DFT results

Crystal	Symmetry	Case	Theory	Seebeck coefficient S at T = 300 K and doping concentration 1e+18 cm⁻³ [uV/K]	Seebeck coefficient S at T = 300 K and doping concentration 1e+19 cm⁻³ [uV/K]	Seebeck coefficient S at T = 300 K and doping concentration 1e+20 cm⁻³ [uV/K]
K3AlO3	C2/m	electrons	HSE06 + SOC	-392	-202	-63